Simulation summary

With transition-state theory on r2SCAN+rVV10, we obtain for the reaction Hf(NMe2)4 → HfC8H24N4(H)* (in which the surface's O-H bond parts, with what it took from the surface in brackets; Hf(NMe2)4 = tetrakis(dimethylamido)hafnium) at a full inhibitor layer of p-toluidine (bound by toluidine + OH* → C7H8N* + H2O; 4.2 per nm²) on amorphous HfO2 with 6.7 OH per nm² (1.19 nm² cell, gas at 10 Pa) (remark: not checked against measurements; a higher saddle may lie on the way; a product has no bond to the surface, and might desorb; one patch of a glass that a learned potential made; other bonds change too; with estimated vibrations) a log10 of the reverse rate constant in s⁻¹ (250 °C) of -1.3. With transition-state theory on optB88-vdW//r2SCAN+rVV10, we obtain for the reaction LaCp3 → C15H14La* + H* (by C-H scission, on the surface's metal atoms; LaCp3 = tris(cyclopentadienyl)lanthanum) at a full inhibitor layer of aniline (bound by aniline → C6H6N* + ½ H2; 4.5 per nm²) on clean TiN(100) (at a gas pressure of 10 Pa, in a 1.78 nm² simulation cell) (remark: not checked against measurements; other bonds change too; with estimated vibrations) a log10 of the reverse rate constant in s⁻¹ (250 °C) of 12.7 and a log10 of the reaction probability per collision (250 °C) of -24.5. Calculations on the reaction Ru(acac)3 → C15H20O6Ru* + H* (by C-H scission; Ru(acac)3 = tris(acetylacetonato)ruthenium) at a full inhibitor layer of acetic acid (bound by AcOH → C2H3O2* + ½ H2; 7.6 per nm²) on bare Ru(0001) (1.57 nm² cell, gas at 10 Pa) with transition-state theory on rev-vdW-DF2//r2SCAN+rVV10 (remark: not checked against measurements; a higher saddle may lie on the way; a product has no bond to the surface, and might desorb; the inhibitors move aside, over an unknown barrier; with estimated vibrations) yield a log10 of the reverse rate constant in s⁻¹ (250 °C) of -0.8. With transition-state theory on r2SCAN+rVV10, we obtain for the reaction C7H18NSi* → CH2* + C6H16NSi* at a full inhibitor layer of (diethylamino)trimethylsilane (bound by SiMe3(NEt2) → SiC7H18N* + ½ H2; 2.0 per nm²) on bare W(110) (1.48 nm² cell) (remark: this method missed its lab check on layers' densities and losses; the products may lie far above their lowest places; with estimated vibrations) a log10 of the reverse rate constant in s⁻¹ (250 °C) of 6.7. With transition-state theory on rev-vdW-DF2//r2SCAN+rVV10, we obtain for the reaction Ru(EtCp)* + H2 → RuH* + EtCpH on amorphous WO3 with 4.1 OH per nm² (a model of tungsten's native oxide), carrying the product of O-H* + Ru(EtCp)(NC4H4) → O-Ru(EtCp)* + pyrrole (at a gas pressure of 10 Pa, in a 1.46 nm² simulation cell) (remark: not checked against measurements; a lower path may exist; one patch of a glass that a learned potential made; the reference surface relaxed to a lower form; with estimated vibrations) a log10 of the reverse rate constant in s⁻¹ (250 °C) of 7.6. With transition-state theory on r2SCAN+rVV10, we obtain for the reaction Mo(PhEt)2 → MoC8H10* + C8H10* (Mo(PhEt)2 = bis(ethylbenzene)molybdenum) on bare Cu(111) (1.48 nm² cell, gas at 10 Pa) (remark: this method missed its lab check on sticking probabilities; a structure isn't fully relaxed; the path was followed in a higher electronic state; the saddle may be that of another motion; with estimated vibrations) a log10 of the reverse rate constant in s⁻¹ (250 °C) of -1.8. With transition-state theory on ωB97M-V//r2SCAN+rVV10, we obtain for the reaction C8H18O3P* + H* → C8H18 + HO3P* at a full inhibitor layer of octylphosphonic acid (bound by OctPO3H2 + NH2* → PC8H18O3* + NH3; 4.3 per nm²) on amorphous Si3N4 film surface with NH2 and NH site densities of 4.3 and 4.3 nm⁻², respectively (slab cell with a surface area of 1.16 nm²) (remark: r2SCAN+rVV10 missed its lab check on layers' densities and losses; its edge-sharing tetrahedra may be unusually reactive; one patch of a glass that a learned potential made; other bonds change too; the slab has a lower form) a log10 of the reverse rate constant in s⁻¹ (250 °C) of 9.5. Calculations on the reaction Ta(NtBu)(NMe2)3 → Ta(NtBu)(NMe2)2* + NMe2* (Ta(NtBu)(NMe2)3 = (tert-butylimido)tris(dimethylamido)tantalum) at a full inhibitor layer of aniline (bound by aniline → C6H6N* + ½ H2; 2.6 per nm²), less one molecule per cell, on bare (110) face of molybdenum (at a gas pressure of 10 Pa, in a 1.54 nm² simulation cell) with transition-state theory on r2SCAN+rVV10 (remark: not checked against measurements; from a constrained structure, not a true saddle; with estimated vibrations) yield a log10 of the reverse rate constant in s⁻¹ (250 °C) of 4.9. Calculations on the reaction Si-H* + Ru(EtCp)2 → Si-Ru(EtCp)* + EtCpH (Ru(EtCp)2 = bis(ethylcyclopentadienyl)ruthenium) at a full inhibitor layer of butanethiol (bound by BuSH + NH2* → C4H9S* + NH3; 3.4 per nm²), less one molecule per cell, on Si(100)-(2×1), with one NH2 and one H on each dimer, and every NH2 on the same side of the row (1.18 nm² cell, gas at 10 Pa) with transition-state theory on r2SCAN+rVV10 (remark: not checked against measurements; a spectator ligand has slipped on or left its metal; an unconfirmed saddle; with estimated vibrations) yield a log10 of the reverse rate constant in s⁻¹ (250 °C) of 2.7 and a log10 of the reaction probability per collision (250 °C) of -21.1.